DFT results

nickel at the Σ3 (111) coherent twin boundary with a [1$\bar{1}$0] tilt axis in fcc rhodium, substituting for Rh, 3.2 solute atoms per nm²; r2SCAN (remark: the functionals differ on the solute's moment); magnetic moment of the Ni solute 0.92 μB